[PBE] PdNi5 (space group P2/m): net moment = 0.60 μB per atom